Ti$_{3}$Cr$_{2}$N$_{5}$(001) slab [Immm, No. 71], film thickness 7.3 Å
functional: PET-OMat-S (machine-learned potential)
surface energy: 2.3 J/m²

Ta$_{4}$In(100) slab [C2/m, No. 12], film thickness 6.8 Å
functional: HSE06 hybrid DFT
remark: doubtful: it includes the strain energy of another functional's geometry
surface energy: 3.7 J/m²

Ag$_{2}$Cu$_{3}$(100) slab [P4/mmm, No. 123], film thickness 6.9 Å
functional: DFT-LDA
remark: doubtful: it includes the strain energy of another functional's geometry
surface energy: 1.6 J/m²

MgYSc2Zn4 [R-3m], (10-10) surface, 6.8 Å film
functional: r2SCAN meta-GGA
surface energy: 1.4 J/m²

Hf$_{4}$PdCu(110) slab [P4/mmm, No. 123], film thickness 9.0 Å
functional: PET-MAD-S 1.6 (machine-learned potential)
surface energy: 2.0 J/m²

KHgSe [C2/m], (001) surface, 14.5 Å film
functional: rSCAN
remark: doubtful: it includes the strain energy of another functional's geometry
surface energy: 0.2 J/m²

Hf$_{2}$NiZnN(100) slab [P4/nmm, No. 129], film thickness 11.9 Å
functional: HSE06 hybrid DFT
remark: doubtful: it includes the strain energy of another functional's geometry
surface energy: 1.6 J/m²

SrTeO$_{4}$(100) slab [Pbcn, No. 60], film thickness 8.4 Å
functional: DFT (PBEsol)
surface energy: 0.9 J/m²

ordered Sn$_{0.5}$Ge$_{0.5}$O$_{2}$(001) slab [Pmmm, No. 47], film thickness 9.8 Å
functional: HSE06 hybrid DFT
surface energy: 1.1 J/m²

ReB2-type RuB2 [P63/mmc], (10-10) surface, 5.0 Å film
functional: DFT (PBEsol)
surface energy: 2.6 J/m²

Cu$_{3}$In$_{2}$(0001) slab [P$\bar{3}$m1, No. 164], film thickness 10.8 Å
functional: HSE06 hybrid DFT
remark: doubtful: it includes the strain energy of another functional's geometry
surface energy: 1.0 J/m²

PdTeSe(010) slab [P2$_{1}$/m, No. 11], film thickness 7.8 Å
functional: r2SCAN meta-GGA
surface energy: 0.7 J/m²

Hf4NbC2N3 [Cm], (010) surface, 9.0 Å film
functional: r2SCAN+D3(BJ)
surface energy: 2.1 J/m²

Sc$_{3}$Pt$_{2}$In(101) slab [P4/mmm, No. 123], film thickness 9.4 Å
functional: r2SCAN+SOC
remark: doubtful: it includes the strain energy of another functional's geometry
surface energy: 1.6 J/m²

Ag2TeO3 [P21/c], (001) surface, 7.2 Å film
functional: r2SCAN meta-GGA
surface energy: 0.4 J/m²

ordered AlP$_{0.25}$As$_{0.75}$(11$\bar{2}$0) slab [P3m1, No. 156], film thickness 7.9 Å
functional: SCAN+rVV10
remark: doubtful: it includes the strain energy of another functional's geometry
surface energy: 0.9 J/m²